Compound; Space group; Functional; Result
Ti3NiPt2Ga2Al; Amm2; r²SCAN; "shortest Ni–Al bond length 2.43 Å; shortest Ni–Ga bond length 2.45 Å; shortest Pt–Al bond length 2.61 Å; shortest Ti–Ni bond length 2.66 Å; shortest Ti–Pt bond length 2.70 Å"
Na2AcPuO6; No. 14; r²SCAN; "shortest Pu–O bond length 1.98 Å; shortest Na–O bond length 2.34 Å; shortest Ac–O bond length 2.43 Å"
TaNb14Rh; Cmmm; r²SCAN; "shortest Nb–Rh bond length 2.79 Å; distance between nearest niobium atoms 2.80 Å; shortest Ta–Nb bond length 2.80 Å"
Pd7B3; No. 186; r²SCAN; shortest Pd–B bond length 2.11 Å
C22H12MnO8; No. 2; r²SCAN+rVV10; "shortest H–O bond length 1.01 Å; shortest H–C bond length 1.08 Å; shortest C–O bond length 1.24 Å; distance between nearest carbon atoms 1.38 Å; shortest Mn–O bond length 2.15 Å"
Sr2ZnIn7; No. 115; r²SCAN; "distance between nearest indium atoms 2.79 Å; shortest Zn–In bond length 2.86 Å; shortest Sr–In bond length 3.63 Å"
NaBaBS3; No. 12; r²SCAN; "shortest B–S bond length 1.81 Å; shortest Na–S bond length 2.75 Å; shortest Ba–S bond length 3.25 Å"
Np3Si2; No. 127; r²SCAN; "distance between nearest silicon atoms 2.40 Å; shortest Np–Si bond length 3.05 Å"